{"formula": "Mg2ZrCrC2N2", "sg": "P6_3/mmc, hexagonal", "xc": "DFT-r2SCAN", "crystal density [g cm⁻³]": 4.70, "signed distance to the hull of all other phases (positive above) [meV per atom]": 66, "energy of cohesion [eV/atom]": 5.43, "DOS at E_F [per eV per atom]": 0.09}
{"formula": "MoPO4", "sg": "P-1", "xc": "r2SCANh", "heat of formation [eV/atom]": -2.19}